Computed values

hexagonal Pt₃Fe (space group P6₃/mmc), (10-10) face, 9.5 Å thick film / r²SCAN / density of states within about 0.2 eV of the Fermi level 0.806 states/eV per atom / spin polarisation near the Fermi level -41.51 % / largest spin moment on one atom 3.553 μB
triclinic SnInSe₃ (space group P-1) / GGA-PBEsol / density of states within about 0.2 eV of the Fermi level 0.261 states/eV per atom / shear modulus (Hill average) 12.28 GPa / Young's modulus (Hill average) 31.61 GPa / Poisson's ratio (Hill average) 0.287 / longitudinal speed of sound in a polycrystal 2.686 km/s / transverse speed of sound in a polycrystal 1.469 km/s
monoclinic Ni₃Fe₇ (space group C2/m) / HSE / density of states within about 0.2 eV of the Fermi level 0.396 states/eV per atom / spin polarisation near the Fermi level -44.25 % / largest spin moment on one atom 3.114 μB
trigonal NiRhRu₄ (space group P3m1), (11-20) face, 6.7 Å thick film / r²SCAN / density of states within about 0.2 eV of the Fermi level 1.381 states/eV per atom
NbNi4 (space group Imma) / HSE / density of states within about 0.2 eV of the Fermi level 0.175 states/eV per atom
rhombohedral calcium ruthenium trioxide (space group R-3c), (11-20) face, 11.0 Å thick film / r²SCAN / density of states within about 0.2 eV of the Fermi level 0.260 states/eV per atom / spin polarisation near the Fermi level -99.26 % / largest spin moment on one atom 1.207 μB
orthorhombic WNbTaSi₆ (space group Fmm2) / r²SCAN+D3(BJ)-ATM+SOC / density of states within about 0.2 eV of the Fermi level 0.243 states/eV per atom
NiYMg₂, (001) surface slab, slab thickness of about 12 Å, surface indexed in the ordered cell / r²SCAN / density of states within about 0.2 eV of the Fermi level 0.544 states/eV per atom
TaNb3O8 (space group Immm), (001) surface, 7.0 Å film / HSE (remark: doubtful: the cell may not be fully relaxed) / density of states within about 0.2 eV of the Fermi level 0.436 states/eV per atom
Zn₃Fe₄, (001) surface slab, thickness ≈ 10 Å, indexed as {100} in the underlying cubic cell, Ag substituted for the outermost Zn / r²SCAN / density of states within about 0.2 eV of the Fermi level 0.724 states/eV per atom / spin polarisation near the Fermi level -60.34 % / largest spin moment on one atom 2.953 μB
InSnBi (space group I4mm), (100) surface, 7.2 Å film / HSE (remark: doubtful) / density of states within about 0.2 eV of the Fermi level 0.290 states/eV per atom
B20 AlPd, (110) face, 3.4 Å thick film / optB88-vdW (remark: doubtful) / density of states within about 0.2 eV of the Fermi level 0.587 states/eV per atom
W2Mo (space group Cmcm) / r²SCAN / density of states within about 0.2 eV of the Fermi level 0.441 states/eV per atom
Ca2AlSi (space group Amm2), (010) surface, 15.5 Å film / HISS / density of states within about 0.2 eV of the Fermi level 0.292 states/eV per atom
YPdBi2 (space group P4/nmm), (101) surface, 8.2 Å film / GGA-PBEsol / density of states within about 0.2 eV of the Fermi level 0.696 states/eV per atom
tetragonal AgTi₂Zr₃ (space group P4/mmm), (110) face, 6.5 Å thick film / HSE (remark: doubtful) / density of states within about 0.2 eV of the Fermi level 0.969 states/eV per atom
monoclinic In₂Te (space group C2/m), (001) face, 6.2 Å thick film / HSE (remark: doubtful) / density of states within about 0.2 eV of the Fermi level 0.343 states/eV per atom
orthorhombic Ni₃Ti₂Si₄ (space group Cmce), (110) face, 4.7 Å thick film / WC / density of states within about 0.2 eV of the Fermi level 0.798 states/eV per atom
tetragonal NbZrN (space group P4/nmm) / GGA-PBEsol / density of states within about 0.2 eV of the Fermi level 0.450 states/eV per atom / shear modulus (Hill average) 101.9 GPa / Young's modulus (Hill average) 264.0 GPa / elastic constant C11 315.7 GPa / elastic constant C12 176.0 GPa / elastic constant C13 138.8 GPa
tetragonal CuAg₄ (space group I4/m), (110) face, 13.4 Å thick film / HSE12 / density of states within about 0.2 eV of the Fermi level 0.230 states/eV per atom
monoclinic HfTe₂Cl₂ (space group C2/m) / r²SCAN / density of states within about 0.2 eV of the Fermi level 0.191 states/eV per atom
tetragonal Al₈Cr (space group I4/mmm), (001) face, 7.8 Å thick film / HSE / density of states within about 0.2 eV of the Fermi level 0.356 states/eV per atom / largest spin moment on one atom 4.005 μB
tetragonal Ga₃Rh (space group P4₂/mnm), (100) face, 16.2 Å thick film / GGA-PBEsol / density of states within about 0.2 eV of the Fermi level 0.350 states/eV per atom
hexagonal InTi₅ (space group P-62m), (10-10) face, 8.7 Å thick film / r²SCAN / density of states within about 0.2 eV of the Fermi level 1.492 states/eV per atom
Ni₃V, (10-10) surface slab, t ≈ 8 Å, outermost Ni atoms replaced with Cu / HSE / density of states within about 0.2 eV of the Fermi level 0.434 states/eV per atom
orthorhombic Al₂CuPtRu₂ (space group Cmmm), (100) face, 8.3 Å thick film / mBEEF / density of states within about 0.2 eV of the Fermi level 0.884 states/eV per atom
orthorhombic Zr₂HfSc (space group Pnma), (001) face, 12.8 Å thick film / r²SCAN / density of states within about 0.2 eV of the Fermi level 0.969 states/eV per atom
Au3Ag (space group P-6m2), (11-20) surface, 5.7 Å film / DFT-LDA / density of states within about 0.2 eV of the Fermi level 0.367 states/eV per atom
rocksalt gallium monophosphide (space group Fm-3m), (001) face, 5.1 Å thick film / PBEsol+D3(BJ) / density of states within about 0.2 eV of the Fermi level 0.624 states/eV per atom
tetragonal Y₃Ge₂ (space group P4/mbm), (100) face, 11.3 Å thick film / r²SCAN+D3(BJ) / density of states within about 0.2 eV of the Fermi level 0.917 states/eV per atom
cubic AlCoIrV (space group F-43m) / MS0 / density of states within about 0.2 eV of the Fermi level 0.226 states/eV per atom / mean Fermi velocity 1.403 10⁵ m/s / spin polarisation near the Fermi level 98.44 % / largest spin moment on one atom 1.555 μB
tetragonal Zn₂AuMg (space group I-4m2) / HSE / density of states within about 0.2 eV of the Fermi level 0.207 states/eV per atom / mean Fermi velocity 12.39 10⁵ m/s